DFT results

Calculations on the Ag-Cu compound AgCu in R$\bar{3}$m with EAM (force field) yield a bulk modulus of 114 GPa. With PBEsol, we obtain for phenacite-type germanium nitride ((10$\bar{1}$0) in-plane biaxial strain of -1%) a static dielectric constant of 10.2. Experimentally, Ge3N4 (phase not stated) has a static permittivity of 6.5 (film). With r²SCAN, we obtain for the Ti-Au-Pd compound Ti$_6$AuPd in Pm$\bar{3}$ a density of 7.555 g/cm³, a mean distance to the nearest neighbour of 2.592 Å, a lattice constant a of 5.063 Å and a mean distance from the Au site to its 12 nearest neighbours of 2.835 Å. Calculations on InB$_3$AsSb$_3$ in P3m1 with r²SCAN yield a volume of 21.0 Å³ per atom.